First-principles data

formula & space group & case & functional & remark & result & lab value \\
\hline
SnAgAs & C2 & - & PBEsol & - & density of states within about 0.2 eV of the Fermi level 0.335 states/eV per atom & - \\
Sn$_{4}$CuAu$_{2}$ & C2/m & at p = 1 GPa & WC & - & density of states within about 0.2 eV of the Fermi level 0.331 states/eV per atom & - \\
Al$_{2}$Cu$_{3}$AgIr$_{2}$ & R3m & ε$_{biax}$ = +1% in the (0001) plane & PBEsol & - & density of states within about 0.2 eV of the Fermi level 0.441 states/eV per atom; energy relative to the unstrained cell 2.969 meV/atom; mean in-plane stress, positive in tension 3.789 GPa & - \\
NiIr$_{2}$PtGe$_{4}$ & Pm & - & PBEsol & - & density of states within about 0.2 eV of the Fermi level 0.216 states/eV per atom & - \\
Mo$_{2}$W$_{2}$Nb$_{3}$ & R-3m & - & HISS & - & density of states within about 0.2 eV of the Fermi level 0.455 states/eV per atom & - \\
LiCuPdLa & R3m & - & vdW-DF2 & - & density of states within about 0.2 eV of the Fermi level 0.495 states/eV per atom; mean Fermi velocity 4.298 10⁵ m/s & - \\
ZnCoZr$_{2}$ & P4/mmm & - & LDA & not the ground state; doubtful & density of states within about 0.2 eV of the Fermi level 0.811 states/eV per atom; mean Fermi velocity 3.009 10⁵ m/s & - \\
GaIr$_{3}$C & Pm-3m & - & PBEsol & - & density of states within about 0.2 eV of the Fermi level 0.762 states/eV per atom; shear modulus (Hill average) 47.05 GPa; Young's modulus (Hill average) 133.7 GPa; elastic constant C11 397.1 GPa; elastic constant C12 225.9 GPa; elastic constant C44 30.79 GPa & - \\
TaSn2SSe5 & P3m1 & -2.25% biaxial strain in the (0001) plane, other dimensions held & rev-vdW-DF2 & - & density of states within about 0.2 eV of the Fermi level 0.262 states/eV per atom; energy relative to the unstrained cell 11.86 meV/atom; mean in-plane stress, positive in tension -3.637 GPa & - \\
GaPtCr & P3m1 & - & r²SCAN+SOC & - & density of states within about 0.2 eV of the Fermi level 0.375 states/eV per atom; largest spin moment on one atom 3.776 μB; largest orbital moment on one atom, in size 0.031 μB & - \\
MnTe$_{2}$ & Pnnm & - & PBEsol & - & density of states within about 0.2 eV of the Fermi level 0.361 states/eV per atom; largest spin moment on one atom 1.516 μB & MnTe2 (pyrite, Pa-3): ordered moment = 5 μB (for Mn) \\
Al$_{4}$Cu$_{2}$AgIr & P3m1 & - & PBEsol & - & density of states within about 0.2 eV of the Fermi level 0.234 states/eV per atom & - \\
GaCu$_{2}$Hf$_{2}$SiAs$_{2}$ & P-4m2 & - & PBEsol & - & density of states within about 0.2 eV of the Fermi level 0.233 states/eV per atom; shear modulus (Hill average) 77.95 GPa; Young's modulus (Hill average) 196.5 GPa; elastic constant C11 238.0 GPa; elastic constant C12 107.8 GPa; elastic constant C13 94.12 GPa & - \\
ZnLiGe & P6$_{3}$/mmc & - & r2SCAN & - & density of states within about 0.2 eV of the Fermi level 0.212 states/eV per atom; shear modulus (Hill average) 29.65 GPa; Young's modulus (Hill average) 75.71 GPa; elastic constant C11 159.1 GPa; elastic constant C12 41.74 GPa; elastic constant C13 18.28 GPa & - \\
InCu$_{2}$Ni$_{2}$Sb & P-6m2 & - & HSE06 & - & density of states within about 0.2 eV of the Fermi level 0.167 states/eV per atom & - \\
AgInCa$_{2}$Te$_{4}$ & P2/m & - & MS2 & - & density of states within about 0.2 eV of the Fermi level 0.220 states/eV per atom & - \\